DFT results

hydrogenated amorphous silicon carbonitride (SiCN:H) with 39% H (modelled as Si36N22C28H54), reaction Si-H + HCl → Si-Cl + H2 of one molecule with one Si-H bond, at one 1.49 Å bond picked as typical, with the attacked Si bonded to 2 H and 2 C, and the leaving H to 1 Si; r²SCAN on r²SCAN+rVV10 geometries (remark: not checked against measurements; the glass is a bond-switching model); relative energy ΔE of the reactant complex (free gas + empty glass = 0): -0.35 eV
a-SiC:H with 42 at.% H (modeled as Si₄₀C₄₄H₆₀), reaction Si-CH3 + H2O → Si-OH + CH4 of one molecule with one Si-CH3 bond, one representative bond, d(Si–C) = 1.88 Å, attacked Si bound to 1 H + 3 C, leaving C to 3 H + 1 Si, angles to the bond at C = 109°, 111°, 115°; r²SCAN+rVV10 (remark: not checked against measurements; the glass is a bond-switching model); relative energy ΔE of the reactant complex (free gas + empty glass = 0): 0.02 eV
p-OSG (SiCOH) with 2 CH3 per 3 Si (cell composition Si₂₇C₁₈O₄₅H₅₄), reaction Si-O + HF → Si-F + H-O of one molecule with one Si-O bond, for one representative 1.62 Å Si–O bond, attacked Si coordinated by 3 O and 1 C, leaving O by 2 Si, Si–O–Si angle 141°; PBE0-D3(BJ) on r²SCAN+rVV10 geometries (remark: not checked against measurements; the glass is a bond-switching model); relative energy ΔE of the reactant complex (free gas + empty glass = 0): -0.39 eV
borophosphosilicate glass with three B and two P to 14 Si (modelled as Si28B6P4O75), reaction Si-O + H2 → Si-H + H-O of one molecule with one Si-O bond, at one 1.62 Å bond picked as typical, with the attacked Si bonded to 4 O, and the leaving O to 2 Si at an angle of 143° to the bond; r²SCAN on r²SCAN+rVV10 geometries (remark: not checked against measurements; the glass is a bond-switching model); relative energy ΔE of the reactant complex (free gas + empty glass = 0): 0.10 eV
H-free a-SiO_xC_y with 9 at.% C (cell composition Si₄₂C₁₀O₆₄), reaction Si-C + H2O → Si-OH + H-C of one molecule with one Si-C bond, at one bond of length 1.94 Å chosen for a low saddle-point energy, nearest neighbours 3 O and 1 C for the attacked Si and 4 Si for the leaving C (at 106°, 110° and 114° relative to the bond); r²SCAN+rVV10 (remark: not checked against measurements; the glass is a bond-switching model); relative energy ΔE of the reactant complex (free gas + empty glass = 0): -0.60 eV
amorphous SiOCN with 11% H (modelled as Si40O40N18C10H14), reaction Si-O + H2 → Si-H + H-O of one molecule with one Si-O bond, at one 1.68 Å bond picked for a low transition state, with the attacked Si bonded to 2 O, 1 N and 1 C, and the leaving O to 2 Si at an angle of 153° to the bond; r²SCAN+rVV10 (remark: not checked against measurements; the glass is a bond-switching model); relative energy ΔE of the reactant complex (free gas + empty glass = 0): -0.13 eV